Simulation summary

formula	symmetry	case	theory	remark	isotropic ²⁷Al hyperfine coupling a [MHz]	axial ²⁷Al hyperfine coupling b (A∥ = a + 2b) [MHz]
AlN	-	Li-on-Al substitution complexed with a Sc-on-Al substitution, charge 0, spin 1, about Cs symmetry, nucleus: Al with 4 N at 1.87 to 1.91 Å, 1.91 Å from the atom with the most spin, mean of 2 alike	DD-PBE0 on HSE06 geometries	the isotropic part lacks core polarization	-11.3	0.89
α-Al2O3	R-3c	Na-on-Al substitution, charge -1, spin 1/2, about C1 symmetry, nucleus: Al with 6 O at 1.86 to 1.97 Å, 2.92 Å from the atom with the most spin	DD-PBE0 on HSE06 geometries	the isotropic part lacks core polarization	-6.43	0.70